First-principles data

At the r2SCAN level, Zn₆ZrMg (Amm2) shows a Re(ε) at 633 nm of -2.8 and an Im(ε) at 633 nm of 27. According to r2SCAN, Ga₃Ir₂Ba₃ (Cmcm) has a Re(ε) at 633 nm of -1.3 and an Im(ε) at 633 nm of 17. According to r2SCAN, IrRh₃Sr₂Ge₄ (P4̄m2) has a Re(ε) at 633 nm of 2.3 and an Im(ε) at 633 nm of 15. At the r2SCAN level, NbAgGa2 (P4/mmm) shows a Re(ε) at 633 nm of 7.2 and an Im(ε) at 633 nm of 15. At the r2SCAN level, IrFe₇ (P4/mmm) shows a Re(ε) at 633 nm of -2.2 and an Im(ε) at 633 nm of 21. At the r2SCAN level, Ga₃Ir₄Mg (P4/mmm) shows a Re(ε) at 633 nm of 3.2 and an Im(ε) at 633 nm of 15. At the r2SCAN level, TlCaH (P4/nmm) shows a Re(ε) at 633 nm of 5.4 and an Im(ε) at 633 nm of 27. According to r2SCAN, CuMg₂Sc (Cmcm) has a Re(ε) at 633 nm of -13 and an Im(ε) at 633 nm of 16. According to r2SCAN, SrNiCu (P-6m2) has a Re(ε) at 633 nm of 0.90 and an Im(ε) at 633 nm of 15. According to r2SCAN, Y₄TeSeS₂ (P2/m) has a Re(ε) at 633 nm of -4.1 and an Im(ε) at 633 nm of 11. According to r2SCAN, Al₃Mo (C2/m) has a Re(ε) at 633 nm of 22 and an Im(ε) at 633 nm of 20. According to r2SCAN, Zn₂HfSc (P4/mmm) has a Re(ε) at 633 nm of 3.7 and an Im(ε) at 633 nm of 21.